r²SCAN+rVV10 with HSE06 band edges run on 1L-GeSe/Ag (111) interface (remark: this method failed a lab check: a barrier's change between two contacts, against spectra) finished: Schottky barrier Φ_n = 0.836 eV, Schottky barrier Φ_p = 1.035 eV
DFT (r2SCAN) run on a-Ga0.7Nb0.3O1.8/1L-MoS2 insulator-semiconductor interface (remark: a learned potential made the glass; this method failed its lab check) finished: dielectric film density = 4.280 g/cm³, gate dielectric optical permittivity ε_opt = 3.360
r²SCAN+rVV10 run on W (110) in contact with Nb2C (0001) finished: ideal work of separation = 5.67 J/m2, adhesion work (no more than twice the surface energy of the metal) = 5.67 J/m2, contact angle (CA) = 63 °, metal–substrate distance = 2.41 Å
r²SCAN+rVV10 run on I-42m Cu2CdSiTe4(001) on Fdd2 Sr3P4(100) finished: shortest nearest-neighbour distance across the interface = 2.22 Å
r²SCAN+rVV10 with HSE06 band edges run on TmNiSb (100) (F-43m) grown on AgLaOS (001) (P4/nmm) (remark: 4f levels left out) finished: valence band offset (TmNiSb relative to AgLaOS) = 1.55 eV, conduction band offset (TmNiSb relative to AgLaOS) = -0.46 eV
r²SCAN+rVV10 run on monolayer ZrS3 on AuAl2(111) (remark: the sheet didn't stay whole) finished: energy per unit area to separate the interface into unrelaxed slabs = 2.152 J/m2, interlayer spacing at the contact = 2.149 Å, work function Φ of the contact = 4.396 eV, vacuum level (VL) shift due to the added sheet = 0.610 eV
HSE06 with spin–orbit coupling run on Zn0.5625Mg0.4375Se0.9375Te0.0625/Hg0.3125Zn0.0625Cd0.625S on InP(001) finished: conduction band offset (Hg0.3125Zn0.0625Cd0.625S relative to Zn0.5625Mg0.4375Se0.9375Te0.0625) = -1.125 eV, valence band offset (Zn0.5625Mg0.4375Se0.9375Te0.0625 relative to Hg0.3125Zn0.0625Cd0.625S) = 0.151 eV, calculated energy gap of Zn0.5625Mg0.4375Se0.9375Te0.0625 = 2.487 eV, calculated energy gap of Hg0.3125Zn0.0625Cd0.625S = 1.512 eV
dielectric-dependent PBE0 run on amorphous Ga0.7Al0.3O1.5 on 4H-SiC (remark: a learned potential made the glass) finished: calculated E_g,ins = 5.378 eV